Calculated properties

N_O with added H near the a-Al2O3/a-InGaZn4O7 interface, 2.2 angstroms inside the InGaZn4O7 (amorphous) from interface 1 by r2SCAN (remark: one site in one model; a metastable level in HSE06; the glass itself may hold the carrier; the passivant doesn't stay bonded at the defect; includes a wider rearrangement of the stack; an unsure charge correction; the same calculation in HSE06 missed its lab check) => transition level above valence band of amorphous InGaZn4O7 (+4/+3) 0.52 eV
N on O's site near the interface of amorphous HfO2 on amorphous InGaZn4O7, 2.9 Å into the amorphous InGaZn4O7 from interface 2, at a site bonded to 1 Ga + 3 Zn by TASK (remark: one site in one model; the glass itself may hold the carrier; includes a wider rearrangement of the stack; not converged with the cell's size; its depth differs with its charge; the same calculation in HSE06 missed its lab check) => transition level above valence band of amorphous InGaZn4O7 (+5/+4) 0.11 eV, transition level above valence band of amorphous InGaZn4O7 (+4/+3) 1.31 eV, transition level above valence band of amorphous InGaZn4O7 (+3/-1) 1.27 eV